Calculated properties

Pt on Hf's site in HfZrO4 (Pc) (net spin 1 μB at charge -1 and 0 μB at charge -2, in a metastable form at charge -2) was studied in HSE06 (remark: such energies were too low in their lab check), where its vertical emission energy for radiative capture of an electron by the defect in charge state -1 equals 1.06 eV and its vertical excitation energy from the defect level to the CBM, initial charge state -2 equals 3.93 eV.